Simulation summary

Crystal; Symmetry; Case; Functional; Result
rubidium tetrathiotungstate; P2_1/m, #11; -; HSE06+D3; theoretical band gap 2.91 eV
K2Pt3S4; Fmmm, #69; substitutional phosphorus on the sulfur site; the study of a defect (r2SCAN, against HSE06's band edges); defect's formation energy in mid-gap, under the growth that favours it 0.94 eV
Zr5Si4; Pnma, #62; -; DFT (r2SCAN); magnetic moment 0.00 μB per atom
BaSrTa2O7; Immm, #71; -; hybrid DFT (HSE06); "theoretical least direct gap 4.23 eV; theoretical band gap with spin-orbit coupling 3.75 eV; density 7.32 g/cm³; energy above competing phases -16 meV/atom"